PBE0-D3(BJ)//ωB97X-D3(BJ) predicts that the gas-phase dissociative electron attachment e⁻ + WF5(NiPr2) → WF5 + NiPr2⁻ (remark: not checked against measurements) has a thermodynamic energy threshold E_thr at 0 K of 2.33 eV.
LAK ΔSCF on r2SCAN geometries gives an In atom (neighbours O at 2.01, 2.04, 2.08, 2.22 and 2.34 Å; nearest metal In at 3.23 Å; 3.64 Å from the defect) at an O vacancy (charge +2; the missing O was bonded to 4 In and 1 Zn; nearest metals Zn at 2.3 Å, In at 2.4 Å, In at 2.4 Å, In at 2.5 Å and In at 2.8 Å) in amorphous In-Zn oxide (In:Zn = 2:1) (remark: not checked against measurements; a learned potential made the glass; includes a lasting rearrangement of the glass; without the cell's charged background, about 0.2 eV higher per unit of positive charge) an In 3d core-level binding energy shift relative to the In average in the defect-free film of -0.16 eV.
rev-vdW-DF2 on r2SCAN+rVV10 geometries gives the reaction Na-O + NH3 → Na-NH2 + H-O of one molecule with one Na-O bond in non-crystalline Na2Si2O5 (at one typical 2.24 Å bond of the attacked NaO5 unit, leaving-group O attached to 1 Si and 3 Na, its other bonds at 86°, 116° and 120° to this one) (remark: barely checked against measurements; a learned potential made the glass; other bonds change too; probably about 0.2 eV too low, to judge by coupled cluster on molecules; the search is unsure in glasses with a metal; the attacked bond doesn't fully break; includes a lasting rearrangement of the glass; a higher saddle may lie on the way) a barrier height ΔE‡ relative to the infinitely separated molecule and glass of 1.90 eV.
G0W0@ωB97X-D3(BJ)//ωB97X-D3(BJ) gives gaseous GaCl2I (name: dichloroiodogallium) (remark: not checked against measurements) a BE of occupied level 2 (levels counted from the highest, degeneracies grouped) of 11.7 eV, a BE of occupied level 3 (levels counted from the highest, degeneracies grouped) of 12.1 eV, a BE of occupied level 4 (levels counted from the highest, degeneracies grouped) of 12.8 eV, a BE of occupied level 5 (levels counted from the highest, degeneracies grouped) of 13.1 eV, a BE of occupied level 6 (levels counted from the highest, degeneracies grouped) of 13.6 eV and a BE of occupied level 7 (levels counted from the highest, degeneracies grouped) of 15.9 eV.